compound  system  functional  remark  result
clean InP(110)  surface In atom (bonded to 3 P, and to O of the adsorbate; 0.5 Å below the adsorbate-free surface's top heavy atom) beside intact adsorbed HCOOH, coverage 0.68 per nm²  r2SCAN ΔSCF on r2SCAN+rVV10 geometries  its lab check passed, but had no case like this; its calibration, in a metal, may not carry over  In 3d5/2 core ionization energy (relative to the vacuum level of the surface with no adsorbate, calibrated using one experimental peak) 449.35 eV
amorphous InGaZnO_x (In/Ga/Zn molar ratio 5/1/6)  O atom (neighbours In at 2.06 Å (which has 6 O), In at 2.08 Å (5 O), In at 2.14 Å (6 O); 3.62 Å from the defect) at an O vacancy (charge 0; the missing O was bonded to 4 Zn; nearest metals Zn at 1.5 Å, Zn at 1.6 Å, Zn at 1.7 Å, Zn at 2.9 Å and Zn at 3.2 Å)  HSE06 ΔSCF on r2SCAN geometries  not checked against measurements; a learned potential made the glass  O 1s BE shift vs. mean O BE of the defect-free film -0.32 eV
monoclinic (P21/c) ZrO2 with Ce on 12.5% of the cation sites  clamped to the polar phase's (001) plane at +2% biaxial strain, in its own lowest orientation, one quasi-random Zr28Ce4O64 cell  HSE06 on r2SCAN+rVV10 geometries  not checked against measurements  HOMO energy relative to the polar Pca2_1 film, anion-aligned -0.01 eV; ΔE_C relative to the polar Pca21 film (aligned at the anions) 0.20 eV
fluorinated α-Al2O3(0001) with 10.2 F/nm²  reaction Al(HCOO)* + 2 F* → Al vacancy + AlF2(HCOO)(g) at a top Al atom (originally bonded to 3 F and 3 O), in a rebuilt form of the surface, 1.37 nm² cell  RPBE//r2SCAN+rVV10  not checked against measurements; the surface has many rebuilt forms, and lower ones may exist  desorption energy of the volatile etch product 3.32 eV